Simulation summary

| compound | space group | case | lab value | functional | remark | electron effective mass [electron masses] |
|---|---|---|---|---|---|---|
| TiZrO<sub>4</sub> | No. 119 | uniaxial strain ε = +1.5% along [001] | - | PBE | - | 0.81 |
| HfGeSi<sub>2</sub>O<sub>8</sub> | No. 47 | - | - | optB86b-vdW | - | 0.48 |
| GaS | - | two-dimensional structure | - | rev-vdW-DF2 | - | 0.21 |
| AlGa<sub>2</sub>InO<sub>6</sub> | No. 146 | -2.25% uniaxial deformation along [1-100], cell otherwise fixed | - | LDA | - | 0.28 |
| Al<sub>2</sub>BN<sub>3</sub> | No. 156 | - | - | r²SCAN | - | 0.65 |
| zinc-blende GaP | F-43m | +4.5% shear strain between [110] and [001] | GaP (F-43m): electron mass = 0.25 m_e (n-type, cyclotron mass, B along [100], pulsed-field cyclotron resonance) | PBEsol | doubtful | 0.19 |
| MgCdPb2O4 | Pm | +5.4% shear strain between [001] and [010] | - | PBE | - | 0.60 |
| Ti<sub>2</sub>ZrHfO<sub>8</sub> | No. 89 | -4.5% uniaxial deformation along [110], cell otherwise fixed | - | SCAN | doubtful | 3.38 |
| ScMgRbN<sub>2</sub> | No. 115 | - | - | PBE | - | 0.38 |
| Y3TaO7 | C2221 | - | - | PBEsol | - | 1.12 |
| ZnY<sub>2</sub>P<sub>2</sub>Br<sub>2</sub> | No. 160 | constrained to the Y<sub>2</sub>CdP<sub>2</sub>Br<sub>2</sub> lattice | - | TPSS | - | 0.23 |
| NaBiS2 | R-3m | +0.8% biaxial strain in the (0001) plane | - | PW91 | - | 0.25 |
| AlAgO<sub>2</sub> | No. 160 | - | - | LDA | - | 0.35 |
| Ga<sub>4</sub>AlBN<sub>6</sub> | No. 156 | - | - | LDA | - | 0.28 |
| YScLa<sub>2</sub>O<sub>6</sub> | No. 123 | - | - | PBE | - | 0.91 |
| rhodochrosite (MnCO3) | R-3c | - | - | PBE | - | 1.70 |
| AlGaN<sub>2</sub> | No. 156 | (0001)-plane biaxial strain: +2.4% | - | GLLB-SC | - | 0.25 |
| TiZrPb<sub>2</sub>O<sub>6</sub> | No. 25 | +3.38% shear deformation between [100] and [001] | - | LDA | doubtful | 0.87 |
| AlCaLiF<sub>6</sub> (LiCAF) | - | (0001)-plane biaxial strain: +1% | - | PBE | - | 0.59 |
| LuSbN<sub>2</sub>F<sub>2</sub> | No. 115 | - | - | PBE+rVV10L | - | 0.24 |
| AlGaScN<sub>3</sub> | No. 156 | - | - | LDA | - | 0.46 |
| α-MoHg<sub>2</sub>O<sub>4</sub> | No. 15 | - | - | PBEsol | - | 0.56 |
| Ruddlesden–Popper Nb<sub>2</sub>SrLi<sub>2</sub>O<sub>7</sub> | No. 139 | uniaxial strain ε = +1.5% along [001] | - | LDA | - | 0.40 |
| GaScO<sub>3</sub> | No. 155 | constrained to the InGaO<sub>3</sub> lattice | - | LDA | - | 0.42 |
| Al<sub>2</sub>Sc<sub>3</sub>YN<sub>6</sub> | No. 5 | - | - | r²SCAN | - | 0.34 |
| AlYO<sub>3</sub> | No. 74 | uniaxial strain ε = -1.5% along [100] | - | GLLB-SC | - | 0.81 |
| GeZr<sub>3</sub>O<sub>8</sub> | No. 115 | - | - | PBE | - | 0.35 |
| NbTaLi<sub>2</sub>O<sub>6</sub> | No. 38 | (100)-plane biaxial strain: +1.5% | - | PBE | doubtful | 2.79 |
| SnSi<sub>2</sub>S<sub>6</sub> | No. 5 | - | - | PBE | - | 0.50 |
| SnSiO<sub>4</sub> | No. 166 | P = 8 GPa | - | PBEsol | - | 0.59 |
| rock-salt RbBr | No. 225 | uniaxial strain ε = -1% along [001] | - | PBEsol | - | 0.37 |
| SnO | - | two-dimensional structure | - | PBEsol | - | 0.59 |